Computed values

Ti₂MnFe (P4/mmm) was studied in DFT (r2SCAN) (remark: doubtful), where its net magnetization equals 0.20 μ_B/atom.
Within DFT (PBEsol), cubic perovskite KNiF3 (Pm-3m) (+1.5% biaxial strain in the (001) plane) (remark: not the ground state) is found to have a net magnetization of 0.40 μ_B/atom.
HfTaTi2O8 (Pmmm) was studied in DFT (PBEsol), where its net magnetization equals 0.05 μ_B/atom.
Within SCAN, CrTi₂ZrN₄ (P2/m) is found to have a net magnetization of 0.01 μ_B/atom.